| Formula | System | Method | Remark | Result |
|---|---|---|---|---|
| Si(100)-(2×1):F with one F per dimer atom | etch step F2(g) → F (on a further Si and a further Si) + F (on the site's neighbour Si), with the surface's Si-Si parted (the first reaction of F2 near the C-Si back bond of (*Si)2(*SiF)CF; C in place of the reacting Si atom), cell area 1.18 nm² | HSE06-D3(BJ)//r²SCAN+rVV10 | not checked against measurements | adsorption energy E_ads before reaction (negative = exothermic) 0.03 eV; energy change on forming the product from the separated reactants -5.81 eV |
| α-cristobalite SiO2(101) with a single-silanol density of 4.9 × 10^14 cm⁻² | etch step (*O)SiF3 + HCl(g) → *OH + SiClF3(g) (HCl breaking the last Si-O back bond; once the site has reacted with 2 HF), 1.63 nm² supercell | HSE06-D3(BJ)//r²SCAN+rVV10 | not checked against measurements | E_ads before reaction (negative = bound) -0.50 eV; energy change of reaction, separated reactants to products after desorption 0.45 eV; overall reaction energy at the most favorable site found, separated reactants to separated products 0.37 eV; ΔE from separated reactants to adsorbed products, prior to desorption 0.11 eV; energy to desorb the gaseous product 0.34 eV |